Simulation summary

1. WSe₂, Se PKA, 2H stacking, PKA with 3 bonded W, 150-atom cell, 0 K, lattice from r2SCAN+rVV10, launched along [0.7 0.3 -1 0.48] (31° from a bonded neighbour), path 0.9 Å from the Se atom 4.6 Å in front, one trajectory with 67.5 eV recoil energy: PBEsol on r2SCAN geometries (remark: not checked against measurements) stored defect energy after relaxation 6.25 eV
2. HfO₂, O PKA, m-phase (baddeleyite), a < b < c, β = 99°, 4 hafnium neighbours, supercell of 192 atoms at 0 K, launched ~3° off one bond's line, facing away from that neighbour, 43° from pointing at a bonded neighbour, angle to c 129°, closest approach of the path line 0.9 Å to the O atom 3.7 Å ahead, single 35.7 eV recoil event: RPBE on r2SCAN geometries (remark: not checked against measurements) stored defect energy after relaxation 5.24 eV
3. GaN [P6₃mc], Ga PKA, wurtzite phase, PKA bonded to 4 N, 192 atoms, T = 0 K, launched ~3° off [0001] and 3° off the vector to a bonded neighbor, aimed to miss the N atom 1.9 Å ahead by 0.1 Å: r2SCAN molecular dynamics (remark: not checked against measurements) total formation energy of the relaxed defects left by a recoil of 42.8 eV 8.15 eV
4. InGaZnO₄, O PKA, layered, Ga/Zn-ordered structure, axes b < a < c, bonded to 3 In and 1 Zn, 182-atom cell at 0 K, kicked along [-0.74 1 -0.52], 51° from pointing at a bonded neighbour, on a line that passes 0.7 Å from the Ga atom 3.8 Å ahead: r2SCAN molecular dynamics (remark: not checked against measurements; may depend on the k-points and the cell's size) total formation energy of the relaxed defects left by a recoil of 17.2 eV 5.89 eV